First-principles data

## 4H-SiC, Ga–Sc defect pair (GaSi–ScSi), most stable geometry for each charge state
DD-r2SCAN results
remark: the spin is unsure; not checked against measurements
acceptor ionization energy (0/-): 0.52 eV
pressure dependence of the (0/-1) level above EV, d(ET − EV)/dP: 3 meV/GPa
pressure coefficient of EC − ε(0/-1): 0 meV/GPa

## baddeleyite (ZrO2), Al–vacancy defect pair (AlZr–VO), charge 0, spin 1/2, on the O site with 3 Zr at a mean 2.09 Å, about C1 symmetry, nucleus: O with 3 Zr at 2.05 to 2.15 Å, 4.55 Å from the atom with the most spin
r2SCAN on HSE06 geometries results
remark: in a test radical the isotropic part was over 25% off the all-electron value
Fermi contact hyperfine coupling a_iso of ¹⁷O: -8.50 MHz
uniaxial hyperfine constant b of the oxygen-17 nucleus (A∥ = a + 2b): -3.72 MHz